Computed values

- Ge3 Te1 Zr5 (Cmcm, orthorhombic): DFT (r2SCAN) crystallographic density D_x 7.48 g/cm³, decomposition energy (negative if stable) 68 meV per atom, E_coh 5.58 eV atom⁻¹, DOS at the Fermi level 0.36 per eV per atom
- Li1 Mg1 Rh1 Si1 (F-43m, cubic): DFT (r2SCAN) net magnetic moment μ 0.0 μB/atom
- In2 Se4 Te1 (I4/m, tetragonal): hybrid DFT (HSE06) calculated E_g 2.0 eV
- TiVO3 (R3c), (10-14) surface: DFT (r2SCAN) (remark: may be polar) E_surf 1.7 J/m2
- Ca1 Hf2 Mg1 O6 (R-3, rhombohedral): DFT (r2SCAN) rigidity modulus 68 GPa, Young's modulus 178 GPa
- Ca3 O4 Zr4 (P-3m1, trigonal): DFT (r2SCAN) ΔH_f -2.2 eV atom⁻¹
- Ba1 Ge1 La1 Pd4 Si3 (P2₁/m, monoclinic): DFT (PBEsol) calculated E_g 0.0 eV
- Nb7 Pd1 Se1 (001) (P4/nmm, tetragonal): rev-vdW-DF2 WF 4.2 eV
- Al1 Be1 Cu1 Mg1 S4 (I-4, tetragonal): DFT (r2SCAN) ΔH_f -1.2 eV atom⁻¹
- Ba2 O6 Sb1 Ta1 (R3, rhombohedral): hybrid DFT (HSE06) mean atomic volume 16 A^3/atom
- As1 Se2 Si1 Zr2 (001) (P-4m2, tetragonal), slab: large: RPBE E_ads of CO (RPBE) -0.06 eV
- Cd2AlSbO6 (P21/c): hybrid DFT (HSE06) calculated direct band gap 3.37 eV, calculated electronic band gap E_g with SOC included 3.37 eV
- Au2 Pt1 Y1 (Pmmn, orthorhombic): DFT (r2SCAN) ΔH_f -0.8 eV atom⁻¹
- O14 Sc7 Y3 (P1, triclinic): DFT (r2SCAN) rigidity modulus 98 GPa, Young's modulus 248 GPa
- As3 Ba2 Ta1 (C2/c, monoclinic): r2SCAN+rVV10 mean atomic volume 32 A^3/atom
- ZrTa2O7 (Pnna): hybrid DFT (HSE06) calculated E_g 4.5 eV
- NiAlIO6 (P42nm): hybrid DFT (HSE06) calculated E_g 3.2 eV
- C1 Hf2 N1 (10-14) (R-3m, rhombohedral): DFT (r2SCAN) WF 2.7 eV
- Cl38 F1 H1 K8 Pb1 Sn7 Sr8 (P1, triclinic): r2SCAN+rVV10 rigidity modulus 14 GPa
- Ir2 Mo1 Re1 (Pmm2, orthorhombic): r2SCAN, from the Fermi surface average plasma frequency ω_p 6.28 eV
- Ra2NiPtO6 (P-3m1): r2SCAN+U K_0 84 GPa
- La4 O5 Se1 (P-3m1, trigonal): the study of doping limits (r2SCAN, against HSE06's band edges) p-type pinning energy relative to the VBM 0.09 eV, upper limit of the Fermi level under n-type doping, measured down from the CBM -0.23 eV
- ordered Ca₂Ga₂AlO₇ (Cm, monoclinic): hybrid DFT (HSE06) calculated E_g 4.7 eV
- Pt8Al (P-31m): DFT (r2SCAN) K_0 260 GPa
- Zn23Cr7HfGeN32 (Cm): DFT (r2SCAN) mean atomic volume 11 A^3/atom
- Sc2HfTiIr4 (Pm): DFT (r2SCAN) mean atomic volume 16 A^3/atom
- Bi3VO7 (P-1), (010) surface: DFT (r2SCAN) (remark: perhaps lowered by a distortion) E_surf 0.4 J/m2
- Ba1 S4 Si1 Tl2 (P2₁/c, monoclinic): r2SCAN+rVV10 net magnetic moment μ 0.0 μB/atom
- Nb1 Ni4 Pd4 Sn8 Zr7 (Imm2, orthorhombic): DFT (r2SCAN) net magnetic moment μ 0.0 μB/atom
- ordered CaTe₀.₅Se₀.₅ (Fd-3m, cubic): r2SCAN+rVV10 ΔH_f -2.1 eV atom⁻¹
- Mn1 O6 Te1 Zn1 (P312, trigonal), neutral vacant oxygen site, O-rich limit: DFT (r2SCAN) ΔE_f 2.9 eV
- O24 Pd1 Sn5 Sr12 (2-21) (P-1, triclinic): DFT (r2SCAN) E_surf 1.1 J/m2